Computed values

Crystal & System & Method & Remark & Result \\
\hline
a-Si$_{3}$N$_{4}$ with 4.3 NH$_{2}$/nm² and 4.3 NH/nm² & reaction [CH3O3S]* + HfCp(NMe2)3 → NMe2* + [CH3O3S]Hf(C5H5)(NMe2)2 (HfCp(NMe2)3 = (cyclopentadienyl)tris(dimethylamido)hafnium) at a full inhibitor layer of methanesulfonic acid (bound by MeSO3H + NH2* → CH3SO3* + NH3; 3.4 per nm²), 1.16 nm² surface unit cell, gas-phase pressure of 10 Pa & transition-state theory on optB88-vdW//r2SCAN+rVV10 & not checked against measurements; from a constrained structure, not a true saddle; its edge-sharing tetrahedra may be unusually reactive; one patch of a glass that a learned potential made; the final products' energy is unknown; the slab has a lower form; with estimated vibrations & common logarithm of the net per-site reaction rate in s⁻¹ at 150 °C, competition from other reactions ignored -43.2; common logarithm of the net per-site reaction rate in s⁻¹ at 250 °C, competition from other reactions ignored -35.8; common logarithm of the net per-site reaction rate in s⁻¹ at 350 °C, competition from other reactions ignored -30.7 \\
methylated amorphous SiO2 (a model of SiOCH), with 2.8 Si-CH3 and 1.4 OH per nm², carrying the product of O-H* + Ru(C6H6)(chd) → O-Ru(C6H6)(chd·H)* & reaction Ru(C6H6)(chd·H)* + H2 → RuH(C6H6)(chd·H)* + H* (with that H on an atom that held the fragment), 1.45 nm² surface unit cell, gas-phase pressure of 10 Pa & transition-state theory on ωB97M-V//r2SCAN+rVV10 & not checked against measurements; a by-product's leaving isn't counted; a lower path may exist; a product has no bond to the surface, and might desorb; one patch of a glass that a learned potential made; other bonds change too; the product can fall back, so it assumes a further step that takes 1 s; the slab may have a lower form; with estimated vibrations & common logarithm of the net per-site reaction rate in s⁻¹ at 150 °C, competition from other reactions ignored -12.9; common logarithm of the net per-site reaction rate in s⁻¹ at 250 °C, competition from other reactions ignored -9.9; common logarithm of the net per-site reaction rate in s⁻¹ at 350 °C, competition from other reactions ignored -8.1; common logarithm of the net per-site reaction rate in s⁻¹ at 450 °C, competition from other reactions ignored -8.2 \\
amorphous WO$_{3}$ with an OH density of 4.1 nm⁻², as a model of native W oxide & reaction O-H* + Hf(MeCp)2Me2 → O-Hf(MeCp)2Me* + CH4 (Hf(MeCp)2Me2 = dimethylbis(methylcyclopentadienyl)hafnium), 1.46 nm² surface unit cell, gas-phase pressure of 10 Pa & transition-state theory on rev-vdW-DF2//r2SCAN+rVV10 & this method missed its lab check on sticking probabilities; one patch of a glass that a learned potential made & common logarithm of the net per-site reaction rate in s⁻¹ at 150 °C, competition from other reactions ignored 4.1; common logarithm of the net per-site reaction rate in s⁻¹ at 250 °C, competition from other reactions ignored 3.6; common logarithm of the net per-site reaction rate in s⁻¹ at 350 °C, competition from other reactions ignored 2.8; common logarithm of the net per-site reaction rate in s⁻¹ at 450 °C, competition from other reactions ignored 2.2 \\
amorphous HfO2 with 6.7 OH per nm² & reaction C5H13O3Si* + H2O → C5H14O3Si + OH* at a full inhibitor layer of trimethoxy(propyl)silane (bound by Si(nPr)(OMe)3 + H* → SiC5H13O2* + CH4O; 2.5 per nm²), 1.19 nm² cell, gas at 10 Pa & transition-state theory on rev-vdW-DF2//r2SCAN+rVV10 & r2SCAN+rVV10 missed its lab check on layers' densities and losses; one patch of a glass that a learned potential made; the loss may only thin the layer & common logarithm of the net per-site reaction rate in s⁻¹ at 150 °C, competition from other reactions ignored -2.5; common logarithm of the net per-site reaction rate in s⁻¹ at 250 °C, competition from other reactions ignored -1.9; common logarithm of the net per-site reaction rate in s⁻¹ at 350 °C, competition from other reactions ignored -1.6; common logarithm of the net per-site reaction rate in s⁻¹ at 450 °C, competition from other reactions ignored -1.3 \\
clean TiN(100) surface & reaction [C5H4N]* + Ru(chd)(CO)3 → [C5H4N]Ru(chd)(CO)2* + CO (Ru(chd)(CO)3 = tricarbonyl(1,3-cyclohexadiene)ruthenium) at a full inhibitor layer of pyridine (bound by pyridine → C5H4N* + ½ H2; 4.5 per nm²), 1.78 nm² surface unit cell, gas-phase pressure of 10 Pa & transition-state theory on r2SCAN+rVV10 & not checked against measurements; from a constrained structure, not a true saddle; its electronic state is in doubt; the final products' energy is unknown; with estimated vibrations & common logarithm of the net per-site reaction rate in s⁻¹ at 150 °C, competition from other reactions ignored -74.1; common logarithm of the net per-site reaction rate in s⁻¹ at 250 °C, competition from other reactions ignored -60.5; common logarithm of the net per-site reaction rate in s⁻¹ at 350 °C, competition from other reactions ignored -51.2 \\
bare ruthenium(0001) & reaction BuPO3H2 → O2P(OH)Bu* + H* (by O-H scission; BuPO3H2 = butylphosphonic acid), 1.01 nm² surface unit cell, gas-phase pressure of 10 Pa & transition-state theory on r2SCAN+rVV10 & this method missed its lab check on sticking probabilities & common logarithm of the net per-site reaction rate in s⁻¹ at 150 °C, competition from other reactions ignored 4.3; common logarithm of the net per-site reaction rate in s⁻¹ at 250 °C, competition from other reactions ignored 4.3; common logarithm of the net per-site reaction rate in s⁻¹ at 350 °C, competition from other reactions ignored 4.3; common logarithm of the net per-site reaction rate in s⁻¹ at 450 °C, competition from other reactions ignored 4.2 \\
amorphous Al$_{2}$O$_{3}$ with 7.2×10¹⁴ OH/cm² & reaction SiMe3(NMe2) → SiMe3* + NMe2* (SiMe3(NMe2) = (dimethylamino)trimethylsilane), 1.11 nm² surface unit cell, gas-phase pressure of 10 Pa & transition-state theory on r2SCAN+rVV10 & this method missed its lab check on sticking probabilities; one patch of a glass that a learned potential made; the product can fall back, so it assumes a further step that takes 1 s; the slab has a lower form; with estimated vibrations & common logarithm of the net per-site reaction rate in s⁻¹ at 150 °C, competition from other reactions ignored -17.4; common logarithm of the net per-site reaction rate in s⁻¹ at 250 °C, competition from other reactions ignored -17.1; common logarithm of the net per-site reaction rate in s⁻¹ at 350 °C, competition from other reactions ignored -16.9; common logarithm of the net per-site reaction rate in s⁻¹ at 450 °C, competition from other reactions ignored -16.8 \\
bare W(110) & reaction HfCp(NMe2)3 → C11H22HfN3* + H* (by C-H scission; HfCp(NMe2)3 = (cyclopentadienyl)tris(dimethylamido)hafnium) at a full inhibitor layer of iodoethane (bound by EtI → C2H4* + I* + ½ H2; 2.7 per nm²), less one molecule per cell,, 1.48 nm² cell, gas at 10 Pa & transition-state theory on r2SCAN+rVV10 & not checked against measurements; an unconfirmed saddle; assumes that the H is carried off; the inhibitors move aside, over an unknown barrier; the reference layer relaxed to a lower form; with estimated vibrations & common logarithm of the net per-site reaction rate in s⁻¹ at 150 °C, competition from other reactions ignored 2.5; common logarithm of the net per-site reaction rate in s⁻¹ at 250 °C, competition from other reactions ignored 0.7; common logarithm of the net per-site reaction rate in s⁻¹ at 350 °C, competition from other reactions ignored -0.6 \\